Computed values

At the GGA-PBE level, the Mo2TaW (010) surface (Cmm2) (film 9.1 angstroms in thickness) shows a work function of 4.6 eV.

According to r²SCAN, the (110) surface of Hf3C2N (I4/mmm) (9.1 Å film) (remark: doubtful) has a work function of 3.2 eV.

At the GGA-PBEsol level, the (111) surface of L12 Pt3Zn (Pm-3m) (11.2 Å film) shows a work function of 5.3 eV.

According to GGA-PBEsol, a (001)-oriented film of In (around 7 Å in thickness) has a work function of 4.2 eV.

At the PW91 level, the ordered NiGe0.5Si0.5 (010) surface (P21/m) (film 6.8 angstroms in thickness) shows a work function of 4.4 eV.

At the BLYP level, the PdSi2Ti (010) surface (P21/m) (film 5.3 angstroms in thickness) shows a work function of 4.0 eV.

At the revPBE+D3 level, a two-dimensional (2D) nanosheet of GeS2SeSnTe (remark: doubtful) shows a work function of 5.2 eV.

According to GGA-PBE, the (110) surface of Li2RhGa (F-43m) (4.2 Å film) has a work function of 3.4 eV.

At the GGA-PBEsol level, the S2SeTi3 (010) surface (Cm) (film 8.2 angstroms in thickness) shows a work function of 3.7 eV.

At the GGA-PBEsol level, the Cu2O3Sr (100) surface (Cmmm) (film 5.9 angstroms in thickness) shows a work function of 4.1 eV.

According to revPBE, a (111)-oriented film of As2Ni (around 10 Å in thickness) has a work function of 4.7 eV.

At the r2SCAN+rVV10 level, the TiW2 (100) surface (Fmmm) (film 6.3 angstroms in thickness) shows a work function of 4.0 eV.

According to GGA-PBEsol, the GeSiW (010) surface (Cm) (film 9.2 angstroms in thickness) has a work function of 4.5 eV.

At the r²SCAN level, the CSi2 (001) surface (Fd-3m) (film 4.0 angstroms in thickness) shows a work function of 4.2 eV.

According to r2SCAN+D3(BJ), the CdLi3 (110) surface (Fm-3m) (film 13.9 angstroms in thickness) has a work function of 3.3 eV.

According to r²SCAN, a two-dimensional (2D) nanosheet of As (Cmce) (3-layer slab) has a work function of 4.3 eV. In the lab, As (R-3m) shows a work function of 3.75 eV (polycrystal, not well substantiated, photoelectric).